DFT results

HSE run on hexagonal La2O3, fluorine diffusing interstitially, charge state -1 finished: (0 0 1) in-plane migration barrier = 0.94 eV
HSE run on ZnTe, migration of the Mg_Zn–V_Zn pair, charge state -2 finished: 3D migration energy barrier Em = 1.34 eV, peak energy of the highest guest-atom jump = 0.71 eV
HSE run on rhombohedral LaAlO3, hafnium diffusing interstitially, charge state +2, unpaired electrons: 2 (remark: In HSE06 the form with 0 unpaired electrons is 0.05 eV lower, and its own barrier is 2.66 eV) finished: 3D migration energy barrier Em = 2.32 eV
HSE run on rhombohedral LiTaO3, phosphorus diffusing interstitially, charge state +5 (remark: In r2SCAN a form with the displaced host atom further from the guest, or the host further rearranged, lies up to 1.1 eV below the lowest compact form; The lowest form's or the saddle's largest moves, in the smaller cell and then in HSE06, add up to over 0.8 Å, so HSE06's value is less sure) finished: 3D migration energy barrier Em = 2.45 eV
RPA+ on HSE06's orbitals run on hexagonal BN, titanium diffusing interstitially, charge state +2, unpaired electrons: 2 (remark: this method missed its lab check) finished: activation energy for migration in the (0 0 1) plane = 0.85 eV
r²SCAN run on AlAs, hafnium diffusing interstitially, charge state +1, unpaired electrons: 3 (remark: If the spin changes on the way, to 1 unpaired electrons, the barrier in r2SCAN could be as low as 1.39 eV) finished: energy barrier for migration in three dimensions = 2.07 eV
RPA+ on HSE06's orbitals run on Al2O3, H migration by the interstitial mechanism, θ-phase, charge +1 (remark: this method missed its lab check) finished: migration energy barrier in the [0 1 0] direction = 0.38 eV
r²SCAN run on GaP, antimony diffusing interstitially, charge state +1 finished: 3D migration energy barrier Em = 1.25 eV
RPA+ on r2SCAN's orbitals run on 4H-SiC, iron diffusing interstitially, charge state 0, unpaired electrons: 2 (remark: this method missed its lab check) finished: activation energy for migration in the (0 0 1) plane = 2.13 eV
r²SCAN run on ZnO, migration of the Sc_Zn–V_Zn pair, charge state -1 (remark: this method missed its lab check) finished: activation energy for migration in the (0 0 1) plane = 1.20 eV
HSE run on Si2N2O in Cmc21, B migration by the interstitial mechanism, orthorhombic, charge +3 finished: energy barrier for migration along [0 0 1] = 1.59 eV
r2SCAN+U+rVV10 on a learned potential's paths run on CdCl2-type NiCl2, nickel diffusing interstitially, ion charge: 2, path: the easiest finished: barrier height for migration = 1.39 eV
r²SCAN run on fluorite-type CaF2, chromium diffusing interstitially, charge state +3, unpaired electrons: 3 finished: 3D migration energy barrier Em = 2.05 eV
r²SCAN run on WSe2 in P63/mmc, Ag migration by the interstitial mechanism, bulk 2H, charge +1 finished: (0 0 1) in-plane migration barrier = 0.60 eV
r²SCAN run on bixbyite In2O3, migration of the oxygen vacancy, charge state +2 (remark: not checked against measurements) finished: activation barrier for one jump of 2.96 Å (third-shortest jump length) = 0.52 eV
HSE run on Si, lanthanum diffusing interstitially, charge state +3 (remark: At the highest saddle the closed shell isn't the lowest electronic state; If the spin changes on the way, to 2 unpaired electrons, the barrier in r2SCAN could be as low as 0.94 eV; If the spin changes on the way, to 2 unpaired electrons, the barrier in HSE06 could be as low as 1.17 eV) finished: energy barrier for migration in three dimensions = 1.28 eV